DFT results

Crystal  Symmetry  Case  Functional  Result
tetragonal Ca2SSe  P4/mmm, #123  -  PBEsol  lowest Γ-point phonon frequency excluding acoustic modes (imaginary reported as negative) 98.26 cm^-1; average electronic part of the relative permittivity 5.522; average κL at 300 K 12.67 W/(m K); 300 K lattice thermal conductivity (LTC) transverse to the c axis 13.41 W/(m K); lattice thermal conductivity in the c direction at 300 K 11.19 W/(m K); mean κ_lat of the monoisotopic crystal at T = 300 K 13.33 W/(m K)
tetragonal Cs2RbTlCl4  I4/mmm, #139  under uniaxial strain of +2% in the [001] direction  LDA  lowest Γ-point phonon frequency excluding acoustic modes (imaginary reported as negative) -44.04 cm^-1
monoclinic PbTi4O9  C2, #5  -  r²SCAN  lowest Γ-point phonon frequency excluding acoustic modes (imaginary reported as negative) 44.76 cm^-1
FeAsSe  P21/c  -  PET-MAD-S 1.6 (machine-learned potential)  lowest Γ-point phonon frequency excluding acoustic modes (imaginary reported as negative) 117.2 cm^-1